Calculated properties

According to mBEEF, Sr3BaS4 [Pm-3m] has a computed bandgap energy of 3.2 eV. According to vdW-DF3-opt2, Hf2ZrRh [P4/mmm] (remark: without LO-TO splitting) has a highest-frequency Γ mode without LO–TO splitting of 188 cm⁻¹. At the HSE06 level, Mg2Cd5STe6 [R3m] shows a minimum optical phonon frequency ω_min at the Γ point (imaginary modes negative) of 17.77 cm⁻¹. At the r²SCAN+D3(BJ)-ATM level, LiIrSe2 [P-3m1] (on the lattice of LiIrS2) (remark: doubtful) shows an average high-frequency dielectric constant of 14.71 and a static refractive index n(0) averaged over directions of 3.836. At the MACE-MPA-0 (machine-learned potential) level, Cd4SSeTe2 [P3m1] (remark: without LO-TO splitting) shows a highest-frequency Γ mode without LO–TO splitting of 245 cm⁻¹. According to r²SCAN+rVV10+SOC, Ti2TaMoNb2C6 [C2] (-1.5% biaxial strain in the (001) plane, other dimensions held) has an electronic DOS in a window of about ±0.4 eV centered on the Fermi energy of 0.312 states/eV per atom, a strain energy of 11.62 meV atom⁻¹ and a direction-averaged in-plane stress σ_ip (positive for tension) of -12.07 GPa. According to HISS, Ni4Mg3In5 [P-43m] has a computed bandgap energy of 0.0 eV. According to PBEsol, Al2SSe2 [Imm2] has a direction-averaged hole mass m_h (harmonic mean) of 1.152 m0, a Hill shear modulus of 20.18 GPa, a Young's modulus E in the Hill approximation of 49.70 GPa, a ν (Hill average) of 0.231 and a v_L (polycrystal) of 4.103 km s⁻¹.